GaNbZrC (P-6m2), P-6m2 order with 33% unlike pairs by hybrid DFT (HSE06) => mean density of states in a window of roughly ±0.4 eV centred on EF 0.267 states/eV per atom